First-principles data

When a neutral B vacancy (next to 3 As and 1 Sb) in B6P2AsSb3 (P3m1) (48-atom cell, from the pure elements) is calculated with DFT-r2SCAN, the ΔEf is 1.69 eV.